crystal & space group & case & theory & result \\
\hline
HfCo4Ge6 & #121 & -0.5% uniaxial strain along [110] & vdW-DF2 & density of states within about 0.4 eV of the Fermi level 0.524 states/eV per atom \\
CrPt4 & #2 & - & BEEF-vdW & density of states within about 0.4 eV of the Fermi level 1.199 states/eV per atom; largest spin moment on one atom 2.459 μB \\